| Formula | Symmetry | System | Theory | Remark | Result |
|---|---|---|---|---|---|
| cubic IrPt | No. 221 | - | HSE12 | - | volume 14.8 Å³ per atom |
| orthorhombic ordered Hf0.5Ti0.5RuO4 | No. 65 | - | GGA-PBEsol | - | bulk modulus 241 GPa |
| MgSc2HfN4 | P2/m | +2% uniaxial strain along [100] | PET-OMAD-S (machine-learned potential) | without LO-TO splitting | highest zone-center phonon frequency 674 cm⁻¹ |
| tetragonal Ta2Pd | No. 139 | - | HSE12s | - | calculated band gap 0.00 eV |
| Ba3SrO4 | Cmmm | - | r²SCAN | - | lattice constant a 7.719 Å; lattice constant b 10.90 Å; lattice constant c 3.853 Å; density 5.773 g/cm³; mean distance to the nearest neighbour 2.696 Å |
| monoclinic TiNbSi2 | No. 12 | - | r²SCAN | - | formation energy -0.44 eV per atom |
| tetragonal ordered Cd0.5Mg0.5Se | No. 123 | - | GGA-PBEsol | without LO-TO splitting | highest zone-center phonon frequency 181 cm⁻¹ |
| trigonal Mg6IrCu2 | No. 164 | - | AM05 | - | calculated band gap 0.00 eV |